Formula, Space group, Case, Functional, Result, experiment
YPbPI2, #187, at p = 4 GPa, PET-OMAD-S+D3(BJ) (machine-learned potential), lowest zone-center optical phonon frequency (negative if imaginary) -172.3 cm⁻¹, -
ordered Mg0.5Zn0.5O, #156, +2.4% isotropic strain within the (0001) plane, PBE, "lowest zone-center optical phonon frequency (negative if imaginary) 139.7 cm⁻¹; relative permittivity ε_r (electronic contribution, averaged over directions) 3.844; orientationally averaged refractive index in the long-wavelength limit 1.960", -
ordered Ba0.5Sr0.5TiO3, #107, -, PBEsol, "lowest zone-center optical phonon frequency (negative if imaginary) -67.83 cm⁻¹; relative permittivity ε_r (electronic contribution, averaged over directions) 6.293; orientationally averaged refractive index in the long-wavelength limit 2.509", "Ba0.5Sr0.5TiO3 (alloy, Pm-3m): electronic permittivity = 5.37 (298 K, square of refractive index, film deposited at 0% OMR, refractive index squared), refractive index = 2.45 (film, at 470 nm, 298 K)"
ordered Hf0.25Zr0.5Ti0.25O2, #21, uniaxial [001] strain of +1.6%, PET-OMat-S (machine-learned potential), lowest zone-center optical phonon frequency (negative if imaginary) 98.45 cm⁻¹, -
AgBSn, #194, -, PET-OMAD-S (machine-learned potential), lowest zone-center optical phonon frequency (negative if imaginary) -66.78 cm⁻¹, -
ordered Mg0.25Zn0.75O, #156, -1% isotropic strain within the (0001) plane, PBEsol, lowest zone-center optical phonon frequency (negative if imaginary) 75.51 cm⁻¹, -
CuGeO2, P4/nmm, -, rVV10, lowest zone-center optical phonon frequency (negative if imaginary) -117.9 cm⁻¹, -
ordered ZnS0.5Te0.5, #160, "uniaxial ε_[0001] = +2.25%, ε_⊥ = 0", r2SCAN, lowest zone-center optical phonon frequency (negative if imaginary) 57.19 cm⁻¹, -